At the r2SCAN level, the barium strontium silicide Ba2SrSi in Pnma, orthorhombic shows a volume of 44 Å³/atom.